DFT results

According to r2SCAN, the (0001) surface of Ti3N (R-3c) (ending in half a plane of N over 3 Ti) has a work function φ of 4.62 eV.

At the r2SCAN level, iron dinitride(100) (Pnnm) (top layer N, then Fe) shows a work function φ of 5.22 eV.

According to r2SCAN, La2NiRhZn4(001) (Amm2) (top layer La, then 2 Zn and Rh) has a work function φ of 2.57 eV.

According to r2SCAN, the (110) surface of CoPt3 (Pm-3m) (ending in half a plane of CoPt over 2 Pt) has a work function φ of 5.09 eV.

According to r²SCAN+rVV10, the (110) surface of rock-salt ScBi (Fm-3m) (ending in ScBi over ScBi) has a work function φ of 4.14 eV.

According to r2SCAN, 4H-barium ruthenate(10-11) (top layer Ru, then O) has a work function φ of 3.15 eV.

At the r2SCAN level, Au3GeSr(100) (P4/nmm) (top layer half a layer of Au, then SrAuGe) shows a work function φ of 4.09 eV.

At the r2SCAN level, AuCa4Sn3(001) (P4/mmm) (top layer half a layer of Ca, then Sn, Ca and Sn) shows a work function φ of 1.70 eV.

According to r2SCAN, L21 Co2GaTi(111) (top layer half a layer of Ti, then Co) has a work function φ of 3.25 eV.

At the r2SCAN level, C5NbZr4(101) (I4/mmm) (top layer half a layer of Zr, then C and Nb) shows a work function φ of 3.51 eV.

At the r2SCAN level, Ni4Sb4Ti3(110) (I-42m) (top layer TiNi2Sb2, then Ni) shows a work function φ of 4.32 eV.

According to r2SCAN, the (100) surface of RbCaFe4As4 (P4/mmm) (ending in CaFe2As2 over RbFe2As2) has a work function φ of 4.60 eV.

At the r2SCAN level, AuGaV(101) (P4/nmm) (top layer Au, then V) shows a work function φ of 3.91 eV.

At the r2SCAN level, In4Sr(101) (I4/mmm) (top layer Sr, then In) shows a work function φ of 2.61 eV.

At the r2SCAN level, AgGe2PdSr(101) (I-4m2) (top layer Sr, then Pd) shows a work function φ of 2.10 eV.

According to r2SCAN, half-Heusler GdPtSb(100) (top layer GdSb, then Pt) has a work function φ of 3.04 eV.